Computed values

According to DFT-r2SCAN, SnSF (P213) has a mean ε2 of the transitions between bands from 800 to 2500 nm of 10.1, a mean absorption of a small sphere in water from 700 to 1350 nm of 13.1 μm² per μm³ and a mean absorption of a small sphere in water from 400 to 700 nm of 1.9 μm² per μm³.